Computed values

HSE06 predicts that mercury(I) chloride (HgCl) (I4/mmm) has a lattice parameter a of 4.751 Å and a c lattice constant of 11.066 Å. Experiment gives it a = 4.478, c = 10.91 Å (calomel, tetragonal).
rVV10 predicts that C15 V2Ta has an elastic stiffness coefficient c33 of 260 GPa, an elastic stiffness coefficient c44 of 32.2 GPa and an elastic stiffness coefficient c66 of 32.2 GPa.
optB88-vdW predicts that Ba5(BO3)3F (Pnma) has a ΔE_f of -3.2 eV atom⁻¹.
r2SCAN0 predicts that orthorhombic BeSiN2 (Pna21) has a lattice parameter a of 4.948 Å, a length of lattice vector b of 5.715 Å and a c lattice constant of 4.647 Å. In experiments on it, a = 2.869, c = 4.668 Å (mean value; basic cell, superstructure ignored, on the paper's own axes).